Crystal & Space group & Case & Theory & Remark & Result \\
\hline
GeSc2S2Te2 & Pmm2 & at 0.5 GPa & r2SCAN+D3(BJ) & doubtful & density of states within about 0.4 eV of the Fermi level 0.082 states/eV per atom \\
tetragonal Ta-Cu-Al compound TaCu$_{2}$Al$_{5}$ & I4/mmm & - & DFT-HSE06 & - & computed band gap 0.00 eV \\
TiMnIrRu & F-43m & - & DFT-r2SCAN & - & volume 14.2 Å³/atom \\
FePtNi2 & P4/mmm & - & EAM (force field) & without LO-TO splitting & highest zone-center phonon 281 cm-1 \\
cubic Y$_{2}$BiTe (yttrium bismuth telluride) & Fd$\bar{3}$m & - & SevenNet-0 (machine-learned potential) & - & shear modulus (Hill average) 13.57 GPa; Young's modulus (Hill average) 37.66 GPa; highest zone-centre vibration of the computed cell 133.9 cm⁻¹; energy relative to the R-3m order 1.175 meV/atom; Poisson's ratio (Hill average) 0.388 \\
tetragonal CrPt$_{4}$PdP (chromium platinum palladium phosphide) & P4/mmm & - & DFT-PBEsol & - & volume 14.7 Å³/atom \\
orthorhombic SrPdFeAs$_{2}$ (strontium palladium iron arsenide) & F222 & - & PBEsol+DMFT & - & largest lasting moment of a d shell in the paramagnet 1.967 μB; largest instantaneous moment of a d shell 2.400 μB \\
monoclinic C$_{2}$H$_{8}$N$_{4}$O$_{3}$ & P2$_{1}$/c & - & vdW-DF-C09 & doubtful & hole mass (harmonic mean over directions) 4.978 m_e \\
YbCo2Ga2 & I4/mmm & -3% biaxial strain in the (001) plane & DFT-HSE06 & - & density of states within about 0.2 eV of the Fermi level 0.576 states/eV per atom \\
orthorhombic Mn-Fe-Co compound Mn$_{3}$Fe$_{2}$Co$_{3}$ & Pmm2 & - & SevenNet-l3i5 (machine-learned potential) & - & formation energy -0.05 eV/atom \\
tetragonal SrMgZnSi$_{2}$ (strontium magnesium zinc silicide) & P4/nmm & - & DFT-PBEsol & - & computed band gap 0.00 eV \\
monoclinic C$_{4}$H$_{3}$FeO$_{4}$P & Cc & - & HSE06+D3 & - & computed band gap 4.84 eV \\
Ta4CoCu3Al4 & Amm2 & at 10 GPa & OFR2 & - & density of states within about 0.4 eV of the Fermi level 0.696 states/eV per atom \\
orthorhombic Ru-Al compound RuAl$_{2}$ & Fddd & -1% (001) biaxial strain & DFT-r2SCAN & - & volume 13.5 Å³/atom \\
CrIr2 & C2/m & - & r2SCAN+rVV10 & doubtful: it includes the strain energy of another functional's geometry & formation energy -0.09 eV/atom \\
orthorhombic Cd$_{4}$OS$_{3}$ & Pmn2$_{1}$ & -3% axial strain in the [100] direction & TM & - & computed smallest direct gap 0.672 eV \\
monoclinic CaSi$_{2}$O$_{5}$ & C2/c & at the lattice parameters of CaGe$_{2}$O$_{5}$ & DFT-HSE06 & - & mean distance to the nearest neighbour 1.784 Å; mean distance from the Si site to its first shell of neighbours 1.789 Å \\
HfZr2Se6 & P-31c & -1% biaxial strain in the (0001) plane & HSE12s & - & computed band gap 0.90 eV \\
cubic Cr-Co compound Cr$_{2}$Co & Fd$\bar{3}$m & - & PET-OMat-S (machine-learned potential) & - & volume 11.5 Å³/atom \\
monoclinic BaHfAsPO$_{8}$ & Cm & +0.8% (100) biaxial strain & DFT-r2SCAN & doubtful & electron effective mass 1.59 m_e \\
monoclinic Cd$_{2}$Hg$_{3}$S$_{2}$Te$_{3}$ & Cm & - & BEEF-vdW & - & volume 33.3 Å³/atom \\
monoclinic Au-Ag-Cu-Sn compound AuAg$_{4}$CuSn$_{4}$ & Pm & -2% (001) biaxial strain & DFT-PBEsol & - & longest distance from Au to its first shell of neighbours 3.046 Å; strain normal to the (001) plane 3.261 % \\
orthorhombic Hf$_{5}$ZrC$_{2}$P$_{2}$ & Amm2 & -1.5% (100) biaxial strain & PET-OMat-S (machine-learned potential) & - & energy relative to the unstrained cell 7.075 meV/atom; mean in-plane stress, positive in tension -4.773 GPa \\
cubic manganese aluminum & Pm$\bar{3}$m & - & DFT-r2SCAN & doubtful: the cell is unstable against strain in DFT & shear modulus (Hill average) 52.85 GPa; Young's modulus (Hill average) 134.5 GPa; elastic constant C11 117.8 GPa; elastic constant C12 89.00 GPa; elastic constant C44 116.0 GPa; Poisson's ratio (Hill average) 0.273 \\
monoclinic MgCdTe$_{2}$ (magnesium cadmium telluride) & Cm & - & DFT-r2SCAN & - & volume 34.5 Å³/atom \\
orthorhombic Dy-Ru-Ni compound DyRuNi & Imma & -2.4% (100) biaxial strain & DFT-PBEsol & - & lattice constant a 5.144 Å; lattice constant b 4.963 Å; lattice constant c 7.265 Å; density 11.54 g/cm³; mean distance to the nearest neighbour 2.657 Å; shortest distance from Ni to its first shell of neighbours 2.482 Å \\
GaAl3BN5 & Cm & - & PET-OMat-S (machine-learned potential) & - & formation energy -1.06 eV/atom \\
monoclinic GaSb$_{3}$S$_{2}$Se$_{2}$Te$_{2}$ & Cm & - & r2SCAN+D3(BJ) & - & electron effective mass 0.29 m_e \\
Ga5AlP4Sb2 & P3m1 & - & r2SCAN0 & - & computed band gap 1.20 eV \\
monoclinic Ba$_{2}$CaTaO$_{6}$ (barium calcium tantalum oxide) & C2/m & - & DFT-r2SCAN & - & lattice constant a 10.42 Å; lattice constant b 6.004 Å; lattice constant c 6.052 Å; density 6.365 g/cm³; mean distance to the nearest neighbour 2.170 Å; β of the conventional cell 125.4 ° \\
monoclinic Na-Cd-Sn compound Na$_{6}$CdSn$_{2}$ & C2/m & -3% (100) biaxial strain & DFT-r2SCAN & - & volume 27.6 Å³/atom \\
orthorhombic Co-Ni-Ru-Al compound Co$_{2}$NiRuAl$_{4}$ & Pmm2 & - & DFT (LDA) & - & magnetic moment 0.00 μB/atom \\